Q: What does optB88-vdW give for the (0001) surface of Mg3Y2Au4 in P-3m1 (9.5 Å film)?
A: The mean density of states in a window of roughly ±0.2 eV centred on EF is 0.554 states/eV per atom.